Computed values

Compound	Space group	Case	Functional	Formation enthalpy [eV atom⁻¹]
TaW4N6	P63/mcm	-	r²SCAN	-0.61
A15 Nb3Pt	Pm-3n, No. 223	nonmagnetic calculation	r2SCAN+rVV10	-0.45
Pd3CuAl	Cmcm, No. 63	-	r²SCAN	-0.57
Ca2Cu	Pnma	-	optB86b-vdW	-0.12
Hf6Cu7Zn16	Fm-3m, No. 225	-	r²SCAN	-0.24
Sc5GeTe4	R-3m	-	r2SCAN+rVV10	-1.31
YGaI	P-3m1, No. 164	-	rev-vdW-DF2	-1.09
Sr4Ge2O	P21/m	-	r²SCAN	-1.20